{"compound": "a 2-atom Sb cluster on Ru(0001), with a full layer of H in fcc hollows", "system": "lowest form found, unreacted with the surface", "method": "r2SCAN+rVV10", "remark": "this method missed its lab check", "binding energy per atom relative to free atoms (positive = bound) [eV]": 3.34}